PBEsol with a finer k-mesh on r2SCAN+rVV10 geometries run on short-circuited Ru(0001)/HfO2(111)/Ru(0001) capacitor with a polar Pca2_1 film, 6 cation planes thick, hcp Ru strained to fit the film, abrupt single-domain model, polarization counted from cubic fluorite, polarized from bottom to top, with one O vacancy just under cation plane 3 from the bottom (by its place in the cubic fluorite), on a site that is threefold in the bulk, one per 45 Å², neutral cell (remark: not checked against measurements) finished: vacancy formation energy E_f (O2 reference at 0 K, no correction) = 6.28 eV
spin-polarized r2SCAN+rVV10 on geometries relaxed without spin run on wurtzite-phase AlN(0001) film with top and bottom RuAl(110) electrodes shorted together, 8 cation planes thick, CsCl-type RuAl strained to fit the film, abrupt single-domain model, polarized from bottom to top, with one N vacancy in the outermost layer at the bottom interface, one per 83 Å², neutral cell (remark: not checked against measurements; the electrode is strained by up to 6.2%; an electrode reconstructed) finished: vacancy formation energy E_f (N2 reference at 0 K, no correction) = 2.48 eV